First-principles data

Nb4 Ta5 in Fmmm, uniaxial strain ∥ [010]: -2.25%, transverse dimensions constant by HSE06 hybrid DFT -> density of states within about 0.2 eV of the Fermi energy 1.041 states/eV per atom, E_strained − E_unstrained 8.717 meV/atom, uniaxial stress (+ tensile, − compressive) -6.782 GPa
Cr7 Ge1 in Pm-3, biaxial ε∥ = +1%, (111) plane by HSE06 hybrid DFT -> computed E_gap 0.00 eV
Hf2 Te1 in C2/m, biaxial ε∥ = +3%, (001) plane by HSEsol -> density of states within about 0.4 eV of the Fermi energy 0.492 states/eV per atom
BaZrHf2O7 in C2 by r2SCAN meta-GGA -> volume per atom 13.3 A^3/atom
Ba2 O8 Sr1 V2 in R-3m by evGW0@PBEsol -> computed E_gap 6.74 eV
N3 Sc1 Ti2 in P-3m1 by DFT (PBEsol) -> density of states within about 0.2 eV of the Fermi energy 0.321 states/eV per atom, arithmetic mean of the Voigt and Reuss shear moduli 190.6 GPa, aggregate Young's modulus Y (VRH) 462.9 GPa, C11 512.5 GPa, C12 133.4 GPa, C13 158.5 GPa
ordered Ba0.5Ca0.5TiO3 in Amm2, biaxial ε∥ = -1.5%, (010) plane by DFT (PBEsol) -> volume per atom 11.8 A^3/atom
Ge1 Mg1 Se2 in P4/mmm by WC (remark: doubtful: it includes the strain energy of another functional's geometry) -> E_form -0.76 eV/atom
perovskite ScVO3, +0.5% [010] uniaxial strain by CHGNet 0.3.0 (machine-learned potential) -> volume per atom 10.8 A^3/atom
Mg1 P1 Rh5 in P4/mmm by MS-B86bl -> density of states within about 0.2 eV of the Fermi energy 0.686 states/eV per atom
Co14 Fe1 Pt1 in Amm2 by HISS -> magnetization M 1.89 Bohr magnetons per atom
S4 Sn3 Te4 Ti1 in C2 by r2SCAN meta-GGA -> E_form -0.48 eV/atom